First-principles data

Crystal & Symmetry & System & Functional & Result \\
\hline
Cs$_{2}$NaVClF$_{5}$ & I4mm, no. 107 & ISPIN = 1 & PBEsol & cell length a 6.356 Å; lattice parameter c 9.188 Å; theoretical density 4.206 g/cm3; nearest-neighbor distance averaged over all atoms 2.259 Å \\
NbGeO4 & Cmmm & +2% biaxial strain in the (001) plane & r2SCAN & cell length a 6.677 Å; cell parameter along the b axis 6.788 Å; lattice parameter c 2.867 Å; theoretical density 5.867 g/cm3; nearest-neighbor distance averaged over all atoms 1.940 Å; shortest Nb nearest-neighbour distance 2.060 Å \\